## RbScGeCl₆ (space group #149), neutral chlorine monovacancy, 27-atom cell
WC results
net spin moment of the cell: 1 μB
largest spin moment on one atom: 0.204 μB